{"formula": "a-SiO₂ (4.1 Si-CH₃/nm²)", "case": "Br atom (bonded to Hf; one of 4 alike) of intact adsorbed HfBr4, coverage 0.69 per nm²", "xc": "r²SCAN+rVV10", "remark": "one small patch, and a learned potential made the glass", "bond length Br-Hf [Å]": 2.55, "height above the adsorbate-free surface's top heavy atom [Å]": 0.1}
{"formula": "a-Al₂O₃ with OH coverage of 7.2 nm⁻²", "case": "Br atom (bonded to Hf, and to Al of the surface) of intact adsorbed HfBr4, coverage 0.90 per nm²", "xc": "r²SCAN+rVV10", "remark": "one small patch, and a learned potential made the glass; the surface is metastable, as it has a lower form; a bond of the surface opens", "bond length Br-Hf [Å]": 2.72, "bond length Br-Al (to the surface) [Å]": 2.55, "height above the adsorbate-free surface's top heavy atom [Å]": 0.5}